DFT results

Compound & Symmetry & Functional & ΔHf [eV/atom] \\
\hline
Hg₃S₂Se & C2/c & PET-OMat-S (machine-learned potential) & -0.12 \\